Simulation summary

crystal; space group; method; remark; calculated E_g [eV]
AlIn₃Sb₄; No. 42; DFT-PBEsol; doubtful: the gap is so narrow that the bands may be crossed or inverted; 0.08